Calculated properties

With DFT (r2SCAN), we obtain for Si on Ga's site with added H near the interface of amorphous Al2O3 on amorphous InGa3Zn2O8 (2.0 Å into the amorphous InGa3Zn2O8 from interface 1) (remark: one site in one model; shallow levels aren't counted; the passivant doesn't stay bonded at the defect; its depth differs with its charge) a stable defect charge from VBM to CBM of amorphous InGa3Zn2O8 of 2 e.